First-principles data

r2SCAN+rVV10 run on SnNa4GeBr2Cl6 (space group P1, #1) finished: volume = 25.8 Å³/atom
DFT (r2SCAN) run on IrLa3O7 (space group Cmcm, #63) finished: volume = 14.5 Å³/atom
r2SCAN+rVV10 run on BiSbTe4 (space group Cm) finished: volume = 34.6 Å³/atom
r2SCAN+U+rVV10 run on NiMg3O4 (space group I4/mmm, #139) finished: volume = 9.2 Å³/atom
DFT (r2SCAN) run on TiNb4MoSn2 (space group R3m) finished: volume = 18.2 Å³/atom
DFT (r2SCAN) run on Zr3AlN2 (space group P6_3/mmc, #194) finished: volume = 14.9 Å³/atom
DFT (r2SCAN) run on Pd6PH3 (space group P4mm, #99) finished: volume = 11.3 Å³/atom
r2SCANh run on TaTiO3N (space group P2_12_12_1, #19) finished: volume = 10.1 Å³/atom
r2SCAN+rVV10 run on Zn2Ru5Te12 (space group Pmn21) finished: volume = 23.7 Å³/atom
HSE06+D3 run on WSeS (space group P63mc) finished: volume = 17.8 Å³/atom
DFT (r2SCAN) run on Li2TaSbO6 (space group R-3) finished: volume = 10.5 Å³/atom
DFT (r2SCAN) run on CdYLa6 (space group P-62c, #190) finished: volume = 34.4 Å³/atom
DFT (r2SCAN) run on Zn5V (space group Cmmm, #65) finished: volume = 14.1 Å³/atom
DFT (r2SCAN) run on LiPt2Al4 (space group P4/mmm) finished: volume = 15.2 Å³/atom
r2SCAN+rVV10 run on AgMg2B2 (space group R-3m, #166) finished: volume = 13.1 Å³/atom
DFT (r2SCAN) run on Co3Mn2VGe3 (space group Pnma, #62) finished: volume = 13.0 Å³/atom